DFT results

| Formula | Symmetry | System | Method | Remark | Result |
|---|---|---|---|---|---|
| In1 Th2 | I4/mcm, no. 140 | - | PBEsol | - | DOS near EF (about ±0.2 eV) 0.992 states/eV per atom |
| AlB2-type ZrB2 | - | - | LDA | - | DOS near EF (about ±0.2 eV) 0.103 states/eV per atom |
| C1 Ge1 | P63/mmc, no. 194 | NiAs-type input structure | rev-vdW-DF2 | - | DOS near EF (about ±0.2 eV) 0.285 states/eV per atom; avg. Fermi velocity vF 6.878 10⁵ m/s; energy relative to the P63/mmc phase 458.0 meV/atom |
| Na2MnCoAs2 | P-4m2 | +1.6% biaxial strain in the (110) plane, other dimensions held | PBEsol | doubtful | DOS near EF (about ±0.2 eV) 0.654 states/eV per atom; DOS spin polarization near EF 4.39 %; maximum site-projected spin moment 2.467 μB; strain-induced change in total energy 2.835 meV/atom; mean in-plane normal stress in the tension-positive convention 1.613 GPa |
| Rh3 Si2 | P-3m1, no. 164 | - | r2SCAN | - | DOS near EF (about ±0.2 eV) 0.229 states/eV per atom |
| ordered TiSi0.75Ge0.25 | Fmmm, no. 69 | +1.2% [001] uniaxial strain | PBEsol | - | DOS near EF (about ±0.2 eV) 0.597 states/eV per atom; strain-induced change in total energy 0.569 meV/atom; applied uniaxial stress (σ > 0 for tension) 1.166 GPa |
| Ge1 Si1 Zr1 | F222, no. 22 | constrained to the TiGeSi lattice | r2SCAN+rVV10 | - | DOS near EF (about ±0.2 eV) 0.278 states/eV per atom |
| Al1 Ga3 N3 Sb1 | Pmm2, no. 25 | - | LDA | - | DOS near EF (about ±0.2 eV) 0.166 states/eV per atom |
| Nb2 Ru3 | R-3m, no. 166 | - | revTPSS | - | DOS near EF (about ±0.2 eV) 1.134 states/eV per atom |
| ZrAl3-type Pd3Tl | I4/mmm, no. 139 | - | r2SCAN | doubtful | DOS near EF (about ±0.2 eV) 0.265 states/eV per atom |
| MnFe2 | Fmmm | -4.5% biaxial strain in the (001) plane, other dimensions held | PBEsol | - | DOS near EF (about ±0.2 eV) 1.168 states/eV per atom; avg. Fermi velocity vF 3.382 10⁵ m/s; DOS spin polarization near EF 25.90 %; maximum site-projected spin moment 1.872 μB; strain-induced change in total energy 92.77 meV/atom; mean in-plane normal stress in the tension-positive convention -34.94 GPa |
| MgCd2Te3 | Immm | - | LAK | doubtful | DOS near EF (about ±0.2 eV) 0.157 states/eV per atom |
| InSbSe3 | R3m | - | WC | - | DOS near EF (about ±0.2 eV) 0.416 states/eV per atom |
| Fe1 Ni2 Zn1 | Pmmm, no. 47 | - | r2SCAN | - | DOS near EF (about ±0.2 eV) 0.543 states/eV per atom; avg. Fermi velocity vF 4.713 10⁵ m/s; DOS spin polarization near EF -44.15 %; maximum site-projected spin moment 3.240 μB |
| Pt1 Se4 W1 | P2/m, no. 10 | - | r2SCAN+rVV10 | - | DOS near EF (about ±0.2 eV) 0.496 states/eV per atom |
| Ni2AuSn | Cmcm | +2.4% biaxial strain in the (001) plane | vdW-DF-C09 | - | DOS near EF (about ±0.2 eV) 0.570 states/eV per atom |
| CuSn2Sb2 | P-3m1 | at 2 GPa | PBE | - | DOS near EF (about ±0.2 eV) 0.505 states/eV per atom |
| Ba2 Mo1 O6 Ti1 | P4/mmm, no. 123 | -3.6% [110] uniaxial strain | r2SCAN+rVV10 | - | DOS near EF (about ±0.2 eV) 0.220 states/eV per atom |
| Sn | Fm-3m, no. 225 | +1.2% [111] uniaxial strain | RPBE+SOC | - | DOS near EF (about ±0.2 eV) 0.533 states/eV per atom; avg. Fermi velocity vF 14.87 10⁵ m/s |
| HfAu2 | I4/mmm | - | PBE | - | DOS near EF (about ±0.2 eV) 0.516 states/eV per atom; avg. Fermi velocity vF 3.115 10⁵ m/s |
| Cu3Al | Pmmn | - | LDA | - | DOS near EF (about ±0.2 eV) 0.317 states/eV per atom |
| CSi3 | P3m1 | +1.8% shear strain between [0001] and [1-100] | LDA | - | DOS near EF (about ±0.2 eV) 0.227 states/eV per atom; avg. Fermi velocity vF 5.496 10⁵ m/s; strain-induced change in total energy 1.004 meV/atom; τ 1.268 GPa |
| C5 V1 Zr4 | R-3m, no. 166 | (0001) in-plane biaxial strain of -1.5% | PBEsol | - | DOS near EF (about ±0.2 eV) 0.296 states/eV per atom; strain-induced change in total energy 8.943 meV/atom; mean in-plane normal stress in the tension-positive convention -8.042 GPa |
| Pb1 Se2 Zn1 | R-3m, no. 166 | constrained to the PbZnS2 lattice | LDA | - | DOS near EF (about ±0.2 eV) 0.097 states/eV per atom |
| hcp Os | - | external pressure of 6 GPa | PBE | - | DOS near EF (about ±0.2 eV) 0.589 states/eV per atom; avg. Fermi velocity vF 7.815 10⁵ m/s; Drude ħω_p (rms average over x, y and z) 8.470 eV; ab-plane unscreened plasma frequency 7.985 eV; Drude plasma energy ħω_p along the c axis 9.364 eV; bulk resistivity × MFP, directional mean 5.535 10⁻¹⁶ Ω m² |
| Nb1 O6 Pb2 Sn1 | P4mm, no. 99 | - | LDA | - | DOS near EF (about ±0.2 eV) 0.166 states/eV per atom |
| Co1 Fe1 Pd2 | P2/m, no. 10 | - | optB88-vdW | - | DOS near EF (about ±0.2 eV) 0.932 states/eV per atom; avg. Fermi velocity vF 3.232 10⁵ m/s; DOS spin polarization near EF -71.70 %; maximum site-projected spin moment 2.982 μB |
| Fe2Ni2N | P4/mmm | -2.4% biaxial strain in the (001) plane | PBEsol | - | DOS near EF (about ±0.2 eV) 0.900 states/eV per atom; DOS spin polarization near EF -63.95 %; maximum site-projected spin moment 3.025 μB |
| Co1 Cr1 Fe1 Si1 | F-43m, no. 216 | external pressure of 10 GPa | PBEsol | - | DOS near EF (about ±0.2 eV) 0.906 states/eV per atom; avg. Fermi velocity vF 1.666 10⁵ m/s; DOS spin polarization near EF 12.36 %; maximum site-projected spin moment 2.157 μB |
| Cd4 Ga1 Ni5 | P4/m, no. 83 | - | r2SCAN | - | DOS near EF (about ±0.2 eV) 0.523 states/eV per atom |
| CaCuP | P63/mmc | -1.5% uniaxial strain along [0001] | revTPSS | - | DOS near EF (about ±0.2 eV) 0.137 states/eV per atom |
| Ag3Cu3Sn2 | Pmm2 | -1.5% biaxial strain in the (001) plane | PBEsol | - | DOS near EF (about ±0.2 eV) 0.284 states/eV per atom; strain-induced change in total energy 2.344 meV/atom; mean in-plane normal stress in the tension-positive convention -1.153 GPa |